At the PBEsol level, W at the Σ3 STGB (boundary plane (111), tilt axis [1$\bar{1}$0]) in bcc Mo (1.45 solute atoms per nm²) (remark: the same calculation in r2SCAN missed its lab check; the solute's site lies off the boundary plane) shows an energy change on moving the solute from its most stable bulk Mo site to the most stable segregation site (negative if bound) of 0.00 eV.

At the r2SCAN+rVV10 level, H2O adsorbed on hydroxylated α-Al2O3(0001), with 5.1 terminal OH and 5.1 bridging OH per nm² (coverage 0.73 per nm², intact) shows an O-H(surf)···O hydrogen bond length (shortest, H···O) of 1.56 Å and a largest change in O–H bond distance upon adsorption of 0.023 Å.

According to ωB97M-V/SMD//B3LYP-D4, the aqueous cleavage of the Ti-N bond of Ti(OH)3-NH2 (a cluster model of the oxidised surface of a nitride of Ti) by H2O2 (keeping its O-O bond) (3 further explicit waters, etchant at 1 mol/L, a path on which the metal first binds the new group) (remark: this method missed its lab check; the metal has fewer neighbors than in many solids, so may react far more easily than its film; the metal may hold too few waters; ωB97M-V's barriers on metals are below measured ones) has a ΔG‡ at 25 °C (maximum rise in G from the reactants or any prior minimum) of 53.4 kJ/mol and a log10 k (Eyring, per bond, k in s⁻¹, 25 °C, 1 M etchant) of 3.4.

According to RPBE on r2SCAN geometries, one impact of a neutral 5 eV Ar atom on graphite (0001) (incident at 60° from the normal, on a line that passes 1.74 Å from C at the top and 1.03 Å from C at the top, slab at 0 K, at the moment of the greatest force on the projectile) (remark: not checked against measurements; one trajectory, not a mean) has an E$_{pot}$ relative to the resting slab plus the isolated projectile of 1.12 eV.

According to r2SCAN+rVV10, HfO$_2$:La (6.25 cat%) in the monoclinic P21/c phase with compensating V_O on 1.56% of sites (clamped to the polar phase's (001) plane at +2% biaxial strain, in its own lowest orientation, one quasi-random Hf30La2O63 cell) has an average Bader charge of La of 2.14 e, an average Bader charge of Hf of 2.72 e and an average Bader charge of O of -1.36 e.

According to r2SCAN-D4/SMD//B3LYP-D4, the reaction of H$_2$O with Si(OH)$_3$(NHSiF$_3$) in water to give Si(OH)$_3$(NH$_2$) and SiF$_3$(OH) (undissociated molecules at 1 mol/L in pure water, no explicit solvent) (remark: checked against only a few measurements) has a Gibbs free energy of reaction at 25 °C of -34.2 kJ/mol.

At the ωB97M-V/C-PCM//B3LYP-D4 level, the H$_3$O⁺-promoted hydrolysis of the Si–N bond of the Si3N4 model cluster Si(NH$_2$)$_2$F-NHSiH$_3$ in water (2 further explicit waters, etchant at 1 mol/L, associative path) (remark: this method missed its lab check) shows a Gibbs free energy of the reactant complex relative to the separated reactants at 25 °C of -23.4 kJ/mol, a G(TS1) − G(separated reactants) for Si–O formation at 25 °C of -15.8 kJ/mol, a free-energy difference at 25 °C (first intermediate, an adduct, minus separated reactants) of -27.8 kJ/mol, a Gibbs free energy of TS2 (3 H transfers) relative to the separated reactants at 25 °C of -15.4 kJ/mol, a free energy of intermediate 2 (an adduct) with respect to the isolated reactants at 25 °C of -87.8 kJ/mol and a ΔG‡ for Si-O bond formation via TS3 measured from the separated reactants at 25 °C of -66.8 kJ/mol.

According to optB88-vdW//PBE0-D3(BJ), the gas-phase reaction BH2N(CH3)2 → BH2NCH3 + CH3 (remark: not checked against measurements) has a ΔH_298K of reaction of 345.7 kJ/mol.

According to transition-state theory on optB88-vdW//r2SCAN+rVV10, the reaction HfCpCl3 → Hf(C5H5)Cl2* + Cl* (HfCpCl3 = trichloro(cyclopentadienyl)hafnium) on bare Ru(0001) (1.01 nm² cell, gas at 10 Pa) (remark: r2SCAN+rVV10 missed its lab check on sticking probabilities; the adsorbed molecule has a nearly broken bond; the product can fall back, so it assumes a further step that takes 1 s) has a log10 of the net turnover frequency in s⁻¹ at 150 °C, neglecting competing reactions of -3.8, a log10 of the net turnover frequency in s⁻¹ at 250 °C, neglecting competing reactions of -3.0, a log10 of the net turnover frequency in s⁻¹ at 350 °C, neglecting competing reactions of -2.4 and a log10 of the net turnover frequency in s⁻¹ at 450 °C, neglecting competing reactions of -2.1.

According to scalar-relativistic r2SCAN, the Tc–Sn pair (neutral atoms, isolated) (lowest electronic state found) has a highest occupied orbital eigenvalue ε$_H$ at 0.35 Å of -5.12 eV, a highest occupied orbital eigenvalue ε$_H$ at 0.4 Å of -4.07 eV, a highest occupied orbital eigenvalue ε$_H$ at 0.45 Å of -4.17 eV, a highest occupied orbital eigenvalue ε$_H$ at 0.5 Å of -5.32 eV, a highest occupied orbital eigenvalue ε$_H$ at 0.6 Å of -4.31 eV and a highest occupied orbital eigenvalue ε$_H$ at 0.7 Å of -4.48 eV.

At the LDA level, monoclinic (P21/c) ZrO2 with Nd on 18.8% of the cation sites and compensating vacancies on 4.69% of the O sites (stress-free, one quasi-random Zr26Nd6O61 cell) (remark: not checked against measurements) shows a smallest of the three pseudocubic lattice parameters of 5.173 Å, an intermediate pseudocubic lattice parameter of 5.223 Å and a largest pseudocubic lattice parameter of 5.285 Å.

At the r2SCAN+rVV10 level, SF$_6$ adsorbate on the clean (110) surface of tantalum (coverage 0.81 per nm², intact) (remark: at best metastable, as a reacted form is lower in r2SCAN+rVV10) shows a minimum nonbonded F(ads)···Ta(surf) distance of 3.43 Å and a largest change in S–F bond distance upon adsorption of 0.008 Å.

At the r2SCAN-D4//PBE0-D3(BJ) level, the gas-phase reaction HfCl2(OH)2 → HfCl2(OH) + OH (remark: not checked against measurements) shows a BDE at 298 K of 538.3 kJ/mol.

At the PBEsol level, wurtzite GaN with 16.7% B on the cation sublattice ((0001) film at -1% biaxial strain, one quasi-random Ga40B8N48 cell) (remark: not checked against measurements) shows an a-axis length of 3.043 Å and a lattice constant c of 5.071 Å.

At the HSE06 on r2SCAN+rVV10 geometries level, monoclinic ZrO$_2$, space group P21/c, with Sn substituted on 18.8% of the cation sublattice (stress-free, one quasi-random Zr26Sn6O64 cell) (remark: not checked against measurements) shows a highest occupied level relative to that of the polar Pca2_1 phase, aligned at the anions of 0.05 eV and a conduction-band-minimum shift from the polar Pca21 phase's value, anion-aligned of -0.09 eV.

According to rev-vdW-DF2, gaseous Al2Br6 in the saturated vapor over solid Al2Br6 (molecular crystal, space group P21/c, 2 formula units per primitive cell) (remark: this method missed its lab check on differences between like compounds; melting and decomposition are ignored; a very soft mode may overstate the entropy and pressure; this functional's sublimation energies depend on the pseudopotentials) has a mole fraction at the temperature giving a vapor pressure of 1 Torr of 1.

At the one-shot HSE06 on r2SCAN+rVV10 orbitals and geometries level, an M-phase (P21/c) HfO$_2$ (011) film with 8 layers of metal ions and vacuum on both sides (at +1.5% biaxial strain, bare) (remark: not checked against measurements; the k-mesh can miss a band edge) shows an E$_{vac}$ − E$_{VBM}$ averaged over both surfaces of 7.03 eV, an EA (average of both surfaces) of 1.62 eV and a computed E$_g$ (counting any surface states) of 5.41 eV.

At the B2GP-PLYP-D3(BJ)//ωB97X-D3(BJ) level, gaseous W(O)Me2 (name: dimethyloxotungsten) (remark: not checked against measurements) shows an anion VDE of 1.14 eV.

At the harmonic transition-state theory on r2SCAN+rVV10//rev-vdW-DF2 level, IrCl$_2$(ads) → IrCl(ads) + Cl(ads) on the Ir(111) surface (remark: the same calculation in rev-vdW-DF2 missed its lab check on barriers; a bond is so stretched that an adsorbate may be little more than its pieces) shows a 200 °C forward rate constant, log10(k/s⁻¹) of 9.7, a 300 °C forward rate constant, log10(k/s⁻¹) of 10.2 and a 400 °C forward rate constant, log10(k/s⁻¹) of 10.6.

At the ωB97X-D3(BJ) level, gaseous AlMe(NHtBu) (name: (tert-butylamido)(methyl)aluminium) shows an Al Hirshfeld charge of 0.35 e, a sum of Hirshfeld atomic charges over the CH3 ligand of -0.18 e, a Hirshfeld charge on the tert-butylamido ligand of -0.17 e, a Hirshfeld spin population on the Al atom of 0.78, a Hirshfeld spin on the Me ligand of 0.12 and a Hirshfeld spin population on the tert-butylamido ligand of 0.10.

According to rev-vdW-DF2, the reaction Ti(N(CH3)2)2* → Ti(N(CH3)2)* + N(CH3)2* on Al-terminated Al3Ti(110) (remark: this method puts whole depositions too far uphill; the program warned about an electronic state) has a ΔE of reaction with adsorbates at infinite separation of 0.59 eV.

According to DLPNO-CCSD(T)/CBS//B3LYP-D4 plus ωB97M-V/SMD solvation, the aqueous cleavage of the Si-O bond of Si(OH)3-OCH3 (a cluster model of deposited SiO2) by OH⁻ (3 further explicit waters, etchant at 1 mol/L, associative path) (remark: this method missed its lab check; the change with temperature is unreliable) has a log10 k (Eyring, per bond, k in s⁻¹, 80 °C, 1 M etchant) of 4.9.

According to r²SCAN, interstitial H near the interface of nitrided SiO2 on the polar faces of 4H-SiC (2.1 Å into the 4H-SiC from interface 2, the C face, (000-1), of 4H-SiC against nitrided SiO2, bonded to 1 C at charge +1, bonded to 1 C at charge -1) (remark: one site in one model; shallow levels aren't counted) has a trap charge state in equilibrium with E$_F$ at E$_v$ of 4H-SiC of 1 e and a q at E$_F$ = E$_{CBM}$ (4H-SiC) of -1 e.

According to r2SCAN+rVV10, the band of the Ge-H stretch of GeH bonded to three Ge (2 modes per cell) at the reacting site before the step H2S(g) → SH* + H* (at two bonded surface atoms (bare Ge and bare Ge)) on otherwise H-passivated (110) surface of Ge (1.4 nm² cell) has a lowest harmonic frequency in the band of 2020 cm-1 and an ω$_{harm}$ (highest mode of the band) of 2042 cm-1.

At the r²SCAN level, an O atom (bonded to 2 In and 1 Ga; 2.86 Å from the defect) at an O vacancy (charge +2; the missing O was bonded to 1 In and 2 Ga; nearest metals Ga at 2.1 Å, In at 2.3 Å, Ga at 2.8 Å, In at 3.4 Å and Ga at 3.4 Å) in amorphous In-Ga oxide (In:Ga = 3:1) (remark: such values missed their lab check; a learned potential made the glass; includes a lasting rearrangement of the glass) shows a ¹⁷O C_Q of 6.22 MHz and an EFG asymmetry parameter η of 0.25.

According to RPBE//rev-vdW-DF2, CH$_3$NCH(ads) → CH$_3$NC(ads) + H(ads) on Ni-terminated δ-Ni$_2$Si(100) (axes b < a < c) (remark: not checked against measurements) has a ΔE of reaction with adsorbates at infinite separation of 0.28 eV.

According to HSE06, charge-compensated W-doped monoclinic HfO$_2$ (P21/c) with W on 12.5% of the metal sites and metal vacancies on 6.25% of the metal sites (stress-free, one quasi-random Hf26W4O64 cell) has a ⟨ε^S⟩, static relative permittivity of 17.7, a lowest principal clamped static permittivity ε^S of 15.2, a second-largest principal static permittivity at constant strain of 18.6 and a maximum principal static dielectric constant, strain-clamped of 19.3.

According to r2SCAN + Boltzmann transport with a constant relaxation time, PbPdY (space group P$\bar{6}$2m, #189) (r2SCAN structure) (remark: this method missed its lab check on Hall coefficients for a constant mean free path; so anisotropic that a polycrystal's value can lie far from the mean) has an ordinary low-field Hall coefficient R$_H$ for B ∥ a at 295 K (negative for electrons) of -0.244 ×10⁻¹⁰ m³/C, a weak-field ordinary Hall constant at 295 K for a c-axis field (positive if hole-like) of 26.6 ×10⁻¹⁰ m³/C and an ordinary ⟨R$_H$⟩ (295 K, B → 0, orientation average) of 8.69 ×10⁻¹⁰ m³/C.

At the r2SCAN + harmonic transition-state theory level, O vacancy in the vicinity of the a-InGa$_3$Zn$_2$O$_8$/a-Al$_2$O$_3$ interface (1.7 Å into the amorphous InGa3Zn2O8 from interface 2, total charge +1, reaction: H in the O vacancy → the vacancy + H on a nearby anion) (remark: one path at one site in one model; an end point may not be fully relaxed; the path dips below its end; only H's modes are counted; no tunnelling; not checked against measurements) shows a kinetic isotope effect on the reverse rate constant, k$_H$/k$_D$, at 125 °C of 4.4 and a kinetic isotope effect on the reverse rate constant, k$_H$/k$_D$, at 400 °C of 2.5.

At the rev-vdW-DF2 level, TiCl$_4$ on Ti-covered, Si-terminated TiSi$_2$(111) (C54 phase, Ti coverage 17.6 nm⁻²) (1.36 nm² cell) (remark: it may split as it lands) shows a shortest Ti(adsorbate)–Ti(surface) bond length of 2.69 Å, a d(Cl_ads–Ti_surf), shortest of 2.37 Å and a longest Ti–Cl bond in the adsorbed species of 2.63 Å.

According to LC-ωPBE-D3(BJ)/SMD//B3LYP-D4, acid hydrolysis of the Si–O bond in the SiO$_2$ cluster model Si(OSiH$_3$)(OH)$_2$-OSiH$_3$ by aqueous H$_3$O⁺ (3 further explicit waters, etchant at 1 mol/L, associative path) (remark: this method missed its lab check; probably too high, as the hydronium must stay beside the bond) has a ΔG‡ at 25 °C (maximum rise in G from the reactants or any prior minimum) of 86.7 kJ/mol and a log10 k (Eyring, per bond, k in s⁻¹, 25 °C, 1 M etchant) of -2.4.

At the LDA level, a (100) superlattice of anatase TiO2 and SiO2 (1 and 1 cation planes in turn, stress-free, space group P21/m, the ideal anatase cell's axes) (remark: the same calculation in PBEsol on the r2SCAN+rVV10 structure missed its lab check) shows an optical dielectric constant along the a axis of 4.92, an electronic dielectric constant ε$_∞$ along b of 5.05 and a clamped-ion dielectric constant in the c direction of 4.73.